First-principles data

Within r2SCAN with spin–orbit coupling, cubic BaPtAs (relaxed using the r2SCAN functional) (remark: without dispersion, so weakly bound layers or chains may lie too far apart) is found to have an average Fermi velocity of 2.80 ×10⁵ m/s.

Within DFT-r2SCAN, an In atom (bonded to 5 O; to 6 O without the defect; 2.42 Å from the defect) at an O vacancy (charge +2; the missing O was bonded to 3 In and 1 Ga; nearest metals Ga at 2.1 Å, In at 2.4 Å, In at 2.4 Å, In at 2.6 Å and In at 3.1 Å) in amorphous InGaZnO4 with a low mass density of 5.53 g cm⁻³ (remark: not checked against measurements; a learned potential made the glass; without the cell's charged background, about 0.2 eV higher per unit of positive charge; with the core hole its sign may differ) is found to have an initial-state In 1s core-level shift (CLS) from the mean In binding energy in the defect-free film of 0.49 eV and a defect-induced initial-state shift in the In 1s binding energy of the same atom of 0.57 eV.